| Compound | Case | Theory | Remark | Result |
|---|---|---|---|---|
| substrate-free HfO$_2$ film with a thickness of 4 cation layers, cut parallel to the (011) plane of the polar Pca21 crystal | polar axis c, with 1 × (OH⁻ added on the positive face and H⁺ added on the negative face) per 37 Å² cell | LDA on r2SCAN+rVV10 geometries | not checked against measurements; the bare film is only metastable | E(products) − E(reactants) per pair of charges put on the faces when the bare slab takes up H$_2$O -3.699 eV |
| free-standing (101) slab of tetragonal (P42/nmc) Hf$_{0.5}$Zr$_{0.5}$O$_2$ with 5 cation layers | indexed on a 3.6 × 3.6 × 5.2 Å cell, Hf and Zr in alternate planes, with 4 H2O taken up on each face per 45 Å² cell | r2SCAN+rVV10 | this method missed its lab check; the bare film is only metastable; it may have no barrier to the lower form; only metastable | total-energy change on adsorption per H$_2$O added to the pristine slab (negative if stabilizing) -1.264 eV |
| a free-standing (100) film of 6 cation layers cut from polar orthorhombic (Pca21) ZrO2 | polar axis c, with 2 H2O taken up on each face per 26 Å² cell | HSE06 on r2SCAN+rVV10 geometries | the same calculation in r2SCAN+rVV10 missed its lab check; the bare film is only metastable | total-energy change on adsorption per H$_2$O added to the pristine slab (negative if stabilizing) -1.114 eV |
| theta-Al$_2$O$_3$ (001) slab model (space group C2/m, 6 cation layers, no substrate) | indexed on a 11.8 × 2.9 × 5.6 Å cell, 2×1 cell, with 2 HF taken up on each face per 34 Å² cell | r2SCAN on r2SCAN+rVV10 geometries | not checked against measurements | total-energy change on adsorption per HF added to the pristine slab (negative if stabilizing) -3.045 eV |